At the r2SCAN level, a neutral Ni-on-Cu antisite in HfNiCuIn (P-3m1) (32-atom cell) shows a mean density of states in a window of roughly ±0.4 eV centred on E_F of 0.490 states/eV per atom. According to PBEsol, a Ti substitutional on Ta (site 2 of 2) in HfTa2NbC4 (Pmm2) (on 1 of 8 sublattice sites) has a mean density of states in a window of roughly ±0.4 eV centred on E_F of 0.311 states/eV per atom. According to r2SCAN, a Pb substitutional on Al in CsCl-type PdAl (on 1 of 16 sublattice sites) has a mean density of states in a window of roughly ±0.4 eV centred on E_F of 0.325 states/eV per atom. According to optB86b-vdW, a Sn substitutional on Al (10-fold site) in NiAl5 (I4/mcm) (on 1 of 40 sublattice sites) has a mean density of states in a window of roughly ±0.4 eV centred on E_F of 0.286 states/eV per atom. According to optB88-vdW, a Ge substitutional on Al in NiAs-type AlP (on 1 of 36 sublattice sites) (remark: doubtful) has a mean density of states in a window of roughly ±0.4 eV centred on E_F of 0.200 states/eV per atom. At the TM level, Sc2VIr5B2 (P4/mbm) shows a mean density of states in a window of roughly ±0.4 eV centred on E_F of 0.449 states/eV per atom, a spin polarisation of the electronic states near the Fermi level of 29.96 % and a highest spin magnetic moment among all atomic sites of 0.925 μB. At the LDA level, a neutral Ni vacancy (next to 2 Co, 4 Fe and 6 Ni) in Fe3Co2Pt3Ni4 (Pm) (24-site supercell) shows a mean density of states in a window of roughly ±0.4 eV centred on E_F of 0.964 states/eV per atom, a spin polarisation of the electronic states near the Fermi level of -42.70 %, a net μ_spin per cell of 29.9 μB and a highest spin magnetic moment among all atomic sites of 2.961 μB. At the r2SCAN+SOC level, Pt substituting for Pd (9-fold site) in Pd3Te2 (Cmcm) (5.56% Pt) shows a mean density of states in a window of roughly ±0.4 eV centred on E_F of 0.530 states/eV per atom. According to HSEsol, a neutral interstitial H atom in LaCu3Ga4 (P4/mmm) (32-site supercell) has a mean density of states in a window of roughly ±0.4 eV centred on E_F of 0.355 states/eV per atom. According to rev-vdW-DF2, In4Sb2Te9 (C2/m) has a mean density of states in a window of roughly ±0.4 eV centred on E_F of 0.368 states/eV per atom and a ΔH_mix relative to Sb2Te3 (P-3m1) and In2Te3 (P-3m1) of -15.49 meV/atom. According to r2SCAN, W2Ru5Ir (I4/mmm) has a mean density of states in a window of roughly ±0.4 eV centred on E_F of 0.742 states/eV per atom. At the r2SCAN+SOC level, a neutral Au vacancy (next to 6 Au, 4 Cu and 2 Ga) in Au6Cu3Ga2 (P-1) (33-site supercell) shows a mean density of states in a window of roughly ±0.4 eV centred on E_F of 0.289 states/eV per atom. According to PBEsol, P substituting for N (site 3 of 3) in Nb2W5C2N5 (P-6m2) (6.67% P) has a mean density of states in a window of roughly ±0.4 eV centred on E_F of 0.327 states/eV per atom. At the r2SCAN level, Rh2AgCu3 (P4/mmm) shows a mean density of states in a window of roughly ±0.4 eV centred on E_F of 0.809 states/eV per atom, a spin polarisation of the electronic states near the Fermi level of -37.38 % and a highest spin magnetic moment among all atomic sites of 0.785 μB. At the optB88-vdW level, an I substitutional on Te in MgPd7Te2 (Fmmm) (on 1 of 6 sublattice sites) shows a mean density of states in a window of roughly ±0.4 eV centred on E_F of 0.498 states/eV per atom. According to PBEsol, a neutral Sc vacancy in Sc3TlB (Pm-3m) (35-site supercell) has a mean density of states in a window of roughly ±0.4 eV centred on E_F of 0.983 states/eV per atom. According to r2SCAN, MgYCo3Cu (R3m) has a mean density of states in a window of roughly ±0.4 eV centred on E_F of 0.565 states/eV per atom, a spin polarisation of the electronic states near the Fermi level of -26.23 %, a highest spin magnetic moment among all atomic sites of 1.505 μB and a ΔH_mix relative to MgYCu4 (F-43m) and MgYCo4 (F-43m) of -8.798 meV/atom. According to HSE06, TiCoNi6 (P4/mmm) has a mean density of states in a window of roughly ±0.4 eV centred on E_F of 0.287 states/eV per atom, a spin polarisation of the electronic states near the Fermi level of -43.91 % and a highest spin magnetic moment among all atomic sites of 2.307 μB. At the rMS-RPBEl level, a Sb substitutional on Ta (site 2 of 2) in TiTa2WN4 (P3m1) (12.5% Sb doping) shows a mean density of states in a window of roughly ±0.4 eV centred on E_F of 0.211 states/eV per atom. At the PBEsol level, a neutral Rh vacancy in BaRhPtIn2 (P4/nmm) (30-site supercell) shows a mean density of states in a window of roughly ±0.4 eV centred on E_F of 0.526 states/eV per atom. According to PBEsol, a neutral As-on-Ni antisite in nickeline (NiAs) (P63/mmc) (32-site supercell) has a mean density of states in a window of roughly ±0.4 eV centred on E_F of 0.530 states/eV per atom. According to PBEsol, a neutral Ru-on-Pt antisite in RuCo2PtAl4 (R-3m) (32-site supercell) has a mean density of states in a window of roughly ±0.4 eV centred on E_F of 0.317 states/eV per atom. At the r2SCAN+SOC level, Al substituting for Pt in CaYPt2 (Fm-3m) (1 in 16) shows a mean density of states in a window of roughly ±0.4 eV centred on E_F of 0.456 states/eV per atom. At the optPBE-vdW level, a neutral C vacancy in HfTa3C2 (P63/mmc) (48-site supercell) shows a mean density of states in a window of roughly ±0.4 eV centred on E_F of 0.622 states/eV per atom. According to PBEsol, a neutral Sc vacancy in ScZrRu2 (Fm-3m) (32-site supercell) has a mean density of states in a window of roughly ±0.4 eV centred on E_F of 0.664 states/eV per atom. According to HSE06, a P substitutional on B in Ru7B3 (P63mc) (8.33% P doping) has a mean density of states in a window of roughly ±0.4 eV centred on E_F of 0.636 states/eV per atom. According to HSE06, a neutral interstitial B atom in YPd2Sb (P63/mmc) (32-site supercell) has a mean density of states in a window of roughly ±0.4 eV centred on E_F of 0.374 states/eV per atom. At the HISS level, a neutral native Hf interstitial in HfTiN (C2/m) (36-site supercell) shows a mean density of states in a window of roughly ±0.4 eV centred on E_F of 0.394 states/eV per atom. According to r2SCAN+SOC, Hf3AlN (Cmcm) has a mean density of states in a window of roughly ±0.4 eV centred on E_F of 0.467 states/eV per atom. At the PBEsol level, MgPtAl5 (P4/mmm) shows a mean density of states in a window of roughly ±0.4 eV centred on E_F of 0.341 states/eV per atom. At the SOGGA11 level, HfZrSbAs (P-3m1) shows a mean density of states in a window of roughly ±0.4 eV centred on E_F of 0.313 states/eV per atom. According to BEEF-vdW, Cu2Te (Cmcm) has a mean density of states in a window of roughly ±0.4 eV centred on E_F of 0.404 states/eV per atom.